First-principles data

A substitutional N impurity at the C site paired with a substitutional O impurity at the C site in 4H-silicon carbide (4H polytype, charge 0, spin 1/2, on the hexagonal site of C and the quasi-cubic site of C, about Cs symmetry, nucleus: Si with 3 C at 1.86 to 2.00 Å and 1 Si at 2.47 Å, 2.47 Å from the atom with the most spin) was studied in r2SCAN on HSE06 geometries (remark: this charge is never the stable one; the isotropic part lacks core polarization), where its isotropic ²⁹Si hyperfine coupling a equals -17.7 MHz and its axial ²⁹Si hyperfine coupling b (A∥ = a + 2b) equals -1.88 MHz.
A native Si interstitial in β-silicon nitride (charge -3, spin 1/2, about C3h symmetry, nucleus: Si with 4 N at 1.81 to 1.94 Å and 1 Si at 2.34 Å, 2.34 Å from the atom with the most spin, mean of 3 alike) was studied in DD-PBE0 on HSE06 geometries (remark: the isotropic part lacks core polarization), where its isotropic ²⁹Si hyperfine coupling a equals 30.9 MHz and its axial ²⁹Si hyperfine coupling b (A∥ = a + 2b) equals 1.64 MHz.